Calculated properties

calcium magnesium zinc fluoride (CaMg2ZnF8) (Cmmm, No. 65), hole carriers | r2SCAN+SOC | Seebeck coefficient at 300 K (doping 1e+18 per cm³) 810 μV/K | Seebeck coefficient at 300 K (doping 1e+19 per cm³) 611 μV/K | Seebeck coefficient at 300 K (doping 1e+20 per cm³) 413 μV/K | Seebeck coefficient at 300 K (doping 1e+21 per cm³) 214 μV/K
C2 F6 O6 S2 Zn1 (R-3, No. 148), hole carriers | r2SCAN+SOC | Seebeck coefficient at 300 K (doping 1e+18 per cm³) 741 μV/K | Seebeck coefficient at 300 K (doping 1e+19 per cm³) 543 μV/K | Seebeck coefficient at 300 K (doping 1e+20 per cm³) 344 μV/K | Seebeck coefficient at 300 K (doping 1e+21 per cm³) 144 μV/K
Ac1 Br1 O1 (P4/nmm, No. 129), hole carriers | r2SCAN+SOC | Seebeck coefficient at 300 K (doping 1e+18 per cm³) 501 μV/K | Seebeck coefficient at 300 K (doping 1e+19 per cm³) 309 μV/K | Seebeck coefficient at 300 K (doping 1e+20 per cm³) 158 μV/K | Seebeck coefficient at 300 K (doping 1e+21 per cm³) 94 μV/K
AgInP2Se6 (P-31c), electrons | HSE06+SOC | Seebeck coefficient at 300 K (doping 1e+18 per cm³) -298 μV/K | Seebeck coefficient at 300 K (doping 1e+19 per cm³) -123 μV/K | Seebeck coefficient at 300 K (doping 1e+20 per cm³) -35 μV/K
SrSnSi3O9 (P-6c2), electrons | r2SCAN+SOC | Seebeck coefficient at 300 K (doping 1e+18 per cm³) -407 μV/K | Seebeck coefficient at 300 K (doping 1e+19 per cm³) -215 μV/K | Seebeck coefficient at 300 K (doping 1e+20 per cm³) -67 μV/K
Ca5 F1 P3 (P63/mcm, No. 193), hole carriers | r2SCAN+SOC | Seebeck coefficient at 300 K (doping 1e+18 per cm³) 309 μV/K | Seebeck coefficient at 300 K (doping 1e+19 per cm³) 134 μV/K | Seebeck coefficient at 300 K (doping 1e+20 per cm³) 38 μV/K
Os1 P1 S1 (P21/c, No. 14), hole carriers | HSE06+SOC | Seebeck coefficient at 300 K (doping 1e+18 per cm³) 640 μV/K | Seebeck coefficient at 300 K (doping 1e+19 per cm³) 445 μV/K | Seebeck coefficient at 300 K (doping 1e+20 per cm³) 269 μV/K | Seebeck coefficient at 300 K (doping 1e+21 per cm³) 121 μV/K
magnesium indium tin oxide (MgIn2SnO6) (R3, No. 146), conduction electrons | HSE06+SOC | Seebeck coefficient at 300 K (doping 1e+18 per cm³) -320 μV/K | Seebeck coefficient at 300 K (doping 1e+19 per cm³) -141 μV/K | Seebeck coefficient at 300 K (doping 1e+20 per cm³) -37 μV/K
Ba2 N1 O3 Ta1 (Cmcm, No. 63), conduction electrons | r2SCAN+SOC | Seebeck coefficient at 300 K (doping 1e+18 per cm³) -479 μV/K | Seebeck coefficient at 300 K (doping 1e+19 per cm³) -281 μV/K | Seebeck coefficient at 300 K (doping 1e+20 per cm³) -92 μV/K
barium iridium sulfide (BaIr4S8) (C2/m, No. 12), hole carriers | HSE06+SOC | Seebeck coefficient at 300 K (doping 1e+18 per cm³) 602 μV/K | Seebeck coefficient at 300 K (doping 1e+19 per cm³) 406 μV/K | Seebeck coefficient at 300 K (doping 1e+20 per cm³) 228 μV/K | Seebeck coefficient at 300 K (doping 1e+21 per cm³) 87 μV/K
2H-SrNiO3, conduction electrons | HSE06+SOC | Seebeck coefficient at 300 K (doping 1e+18 per cm³) -684 μV/K | Seebeck coefficient at 300 K (doping 1e+19 per cm³) -486 μV/K | Seebeck coefficient at 300 K (doping 1e+20 per cm³) -292 μV/K | Seebeck coefficient at 300 K (doping 1e+21 per cm³) -121 μV/K
calcium tin sulfide (CaSn2S3) (I4/mmm, No. 139), hole carriers | r2SCAN+SOC (remark: The undoped crystal's own electrons and holes change the coefficient by 10 μV/K or more up to 10¹⁹ per cm³ at 600 K and up to 10¹⁹ at 900 K, and the second set's often at heavier doping and lower temperature too. Those values hang on the gap, and on giving electrons and holes the same relaxation time. r2SCAN usually makes a gap too narrow. HSE06 gives these bands a gap of 0.47 eV) | Seebeck coefficient at 300 K (doping 1e+18 per cm³) 366 μV/K | Seebeck coefficient at 300 K (doping 1e+19 per cm³) 184 μV/K | Seebeck coefficient at 300 K (doping 1e+20 per cm³) 61 μV/K
bismuth scandium oxide (BiScO3) (C2/c, No. 15), conduction electrons | r2SCAN+SOC | Seebeck coefficient at 300 K (doping 1e+18 per cm³) -438 μV/K | Seebeck coefficient at 300 K (doping 1e+19 per cm³) -245 μV/K | Seebeck coefficient at 300 K (doping 1e+20 per cm³) -88 μV/K | Seebeck coefficient at 300 K (doping 1e+21 per cm³) -34 μV/K
CH4N3Rb (Pnma, No. 62), conduction electrons | r2SCAN+SOC | Seebeck coefficient at 300 K (doping 1e+18 per cm³) -682 μV/K | Seebeck coefficient at 300 K (doping 1e+19 per cm³) -483 μV/K | Seebeck coefficient at 300 K (doping 1e+20 per cm³) -287 μV/K | Seebeck coefficient at 300 K (doping 1e+21 per cm³) -103 μV/K
barium gallium tin hydride (BaGaSnH) (P3m1, No. 156), hole carriers | r2SCAN+SOC (remark: The undoped crystal's own electrons and holes change the coefficient by 10 μV/K or more up to 10¹⁸ per cm³ at 600 K and up to 10¹⁹ at 900 K, and the second set's often at heavier doping and lower temperature too. Those values hang on the gap, and on giving electrons and holes the same relaxation time. r2SCAN usually makes a gap too narrow. HSE06 gives these bands a gap of 0.69 eV) | Seebeck coefficient at 300 K (doping 1e+18 per cm³) 243 μV/K | Seebeck coefficient at 300 K (doping 1e+19 per cm³) 112 μV/K | Seebeck coefficient at 300 K (doping 1e+20 per cm³) 62 μV/K
In6 O9 Pt1 Si2 (Fm-3m, No. 225), conduction electrons | HSE06+SOC | Seebeck coefficient at 300 K (doping 1e+18 per cm³) -467 μV/K | Seebeck coefficient at 300 K (doping 1e+19 per cm³) -272 μV/K | Seebeck coefficient at 300 K (doping 1e+20 per cm³) -106 μV/K | Seebeck coefficient at 300 K (doping 1e+21 per cm³) -27 μV/K
silver palladium gold fluoride (AgPdAuF6) (P42nm, No. 102), conduction electrons | HSE06+SOC | Seebeck coefficient at 300 K (doping 1e+18 per cm³) -589 μV/K | Seebeck coefficient at 300 K (doping 1e+19 per cm³) -393 μV/K | Seebeck coefficient at 300 K (doping 1e+20 per cm³) -213 μV/K | Seebeck coefficient at 300 K (doping 1e+21 per cm³) -64 μV/K
barium silver fluoride (BaAgF5) (P-1, No. 2), conduction electrons | r2SCAN+SOC (remark: The undoped crystal's own electrons and holes change the coefficient by 10 μV/K or more up to 10¹⁹ per cm³ at 900 K, and the second set's often at heavier doping and lower temperature too. Those values hang on the gap, and on giving electrons and holes the same relaxation time. r2SCAN usually makes a gap too narrow. HSE06 gives these bands a gap of 2.98 eV; The electrons are so heavy that they may hop rather than move in bands, which the calculation assumes) | Seebeck coefficient at 300 K (doping 1e+18 per cm³) -787 μV/K | Seebeck coefficient at 300 K (doping 1e+19 per cm³) -588 μV/K | Seebeck coefficient at 300 K (doping 1e+20 per cm³) -390 μV/K | Seebeck coefficient at 300 K (doping 1e+21 per cm³) -190 μV/K
alpha-Bi2Ti4O11, hole carriers | r2SCAN+SOC | Seebeck coefficient at 300 K (doping 1e+18 per cm³) 644 μV/K | Seebeck coefficient at 300 K (doping 1e+19 per cm³) 445 μV/K | Seebeck coefficient at 300 K (doping 1e+20 per cm³) 247 μV/K | Seebeck coefficient at 300 K (doping 1e+21 per cm³) 67 μV/K
TlAgSe (Pnma), holes | r2SCAN+SOC (remark: The undoped crystal's own electrons and holes change the coefficient by 10 μV/K or more up to 10¹⁸ per cm³ at 600 K and up to 10¹⁹ at 900 K, and the second set's often at heavier doping and lower temperature too. Those values, of which some even have their sign reversed, hang on the gap, and on giving electrons and holes the same relaxation time. r2SCAN usually makes a gap too narrow. HSE06 gives these bands a gap of 0.99 eV) | Seebeck coefficient at 300 K (doping 1e+18 per cm³) 544 μV/K | Seebeck coefficient at 300 K (doping 1e+19 per cm³) 350 μV/K | Seebeck coefficient at 300 K (doping 1e+20 per cm³) 181 μV/K | Seebeck coefficient at 300 K (doping 1e+21 per cm³) 70 μV/K
ordered Hf0.75Zr0.25O2 (P-1, No. 2), conduction electrons | r2SCAN+SOC | Seebeck coefficient at 300 K (doping 1e+18 per cm³) -595 μV/K | Seebeck coefficient at 300 K (doping 1e+19 per cm³) -398 μV/K | Seebeck coefficient at 300 K (doping 1e+20 per cm³) -209 μV/K | Seebeck coefficient at 300 K (doping 1e+21 per cm³) -65 μV/K
Pt5InAs (P4/mmm), electrons | r2SCAN+SOC (remark: The undoped crystal's own electrons and holes change the coefficient by 10 μV/K or more up to 10²¹ per cm³ at 300 K, up to 10²¹ at 600 K and up to 10²¹ at 900 K, and the second set's often at heavier doping and lower temperature too. Those values hang on the overlap, and on giving electrons and holes the same relaxation time. r2SCAN can close a real gap. HSE06 gives these bands no gap) | Seebeck coefficient at 300 K (doping 1e+18 per cm³) -3 μV/K | Seebeck coefficient at 300 K (doping 1e+19 per cm³) -3 μV/K | Seebeck coefficient at 300 K (doping 1e+20 per cm³) -3 μV/K | Seebeck coefficient at 300 K (doping 1e+21 per cm³) -8 μV/K
AgZn2GaTe4 (I-42m), electrons | HSE06+SOC | Seebeck coefficient at 300 K (doping 1e+18 per cm³) -218 μV/K | Seebeck coefficient at 300 K (doping 1e+19 per cm³) -74 μV/K | Seebeck coefficient at 300 K (doping 1e+20 per cm³) -39 μV/K
ordered CuInTe0.5S1.5 (C2, No. 5), conduction electrons | r2SCAN+SOC (remark: The undoped crystal's own electrons and holes change the coefficient by 10 μV/K or more up to 10¹⁸ per cm³ at 600 K and up to 10¹⁹ at 900 K, and the second set's often at heavier doping and lower temperature too. Those values hang on the gap, and on giving electrons and holes the same relaxation time. r2SCAN usually makes a gap too narrow. HSE06 gives these bands a gap of 1.01 eV) | Seebeck coefficient at 300 K (doping 1e+18 per cm³) -184 μV/K | Seebeck coefficient at 300 K (doping 1e+19 per cm³) -64 μV/K | Seebeck coefficient at 300 K (doping 1e+20 per cm³) -24 μV/K
Ag2 Be1 Se4 Si1 (I-4, No. 82), hole carriers | r2SCAN+SOC | Seebeck coefficient at 300 K (doping 1e+18 per cm³) 632 μV/K | Seebeck coefficient at 300 K (doping 1e+19 per cm³) 438 μV/K | Seebeck coefficient at 300 K (doping 1e+20 per cm³) 264 μV/K | Seebeck coefficient at 300 K (doping 1e+21 per cm³) 116 μV/K
ordered Ba0.5Sr0.5F2 (I41/amd, No. 141), hole carriers | HSE06+SOC (remark: The holes are so heavy that they may hop rather than move in bands, which the calculation assumes) | Seebeck coefficient at 300 K (doping 1e+18 per cm³) 822 μV/K | Seebeck coefficient at 300 K (doping 1e+19 per cm³) 624 μV/K | Seebeck coefficient at 300 K (doping 1e+20 per cm³) 426 μV/K | Seebeck coefficient at 300 K (doping 1e+21 per cm³) 228 μV/K
O7 Si2 Y2 (Pnma, No. 62), hole carriers | HSE06+SOC | Seebeck coefficient at 300 K (doping 1e+18 per cm³) 703 μV/K | Seebeck coefficient at 300 K (doping 1e+19 per cm³) 505 μV/K | Seebeck coefficient at 300 K (doping 1e+20 per cm³) 307 μV/K | Seebeck coefficient at 300 K (doping 1e+21 per cm³) 113 μV/K
lithium tantalum oxide (Li7TaO6) (R3, No. 146), hole carriers | HSE06+SOC | Seebeck coefficient at 300 K (doping 1e+18 per cm³) 586 μV/K | Seebeck coefficient at 300 K (doping 1e+19 per cm³) 389 μV/K | Seebeck coefficient at 300 K (doping 1e+20 per cm³) 203 μV/K | Seebeck coefficient at 300 K (doping 1e+21 per cm³) 82 μV/K
Br3 Nb1 Se1 (P2/c, No. 13), hole carriers | HSE06+SOC | Seebeck coefficient at 300 K (doping 1e+18 per cm³) 586 μV/K | Seebeck coefficient at 300 K (doping 1e+19 per cm³) 389 μV/K | Seebeck coefficient at 300 K (doping 1e+20 per cm³) 199 μV/K | Seebeck coefficient at 300 K (doping 1e+21 per cm³) 57 μV/K
Ag1 N1 O3 (R3c, No. 161), conduction electrons | HSE06+SOC | Seebeck coefficient at 300 K (doping 1e+18 per cm³) -570 μV/K | Seebeck coefficient at 300 K (doping 1e+19 per cm³) -372 μV/K | Seebeck coefficient at 300 K (doping 1e+20 per cm³) -184 μV/K | Seebeck coefficient at 300 K (doping 1e+21 per cm³) -53 μV/K
magnesium gallium aluminum sulfide (MgGaAlS4) (I-4, No. 82), hole carriers | HSE06+SOC | Seebeck coefficient at 300 K (doping 1e+18 per cm³) 797 μV/K | Seebeck coefficient at 300 K (doping 1e+19 per cm³) 599 μV/K | Seebeck coefficient at 300 K (doping 1e+20 per cm³) 401 μV/K | Seebeck coefficient at 300 K (doping 1e+21 per cm³) 203 μV/K
barium calcium uranium oxide (Ba2CaUO6) (P21/c, No. 14), hole carriers | HSE06+SOC | Seebeck coefficient at 300 K (doping 1e+18 per cm³) 752 μV/K | Seebeck coefficient at 300 K (doping 1e+19 per cm³) 554 μV/K | Seebeck coefficient at 300 K (doping 1e+20 per cm³) 355 μV/K | Seebeck coefficient at 300 K (doping 1e+21 per cm³) 154 μV/K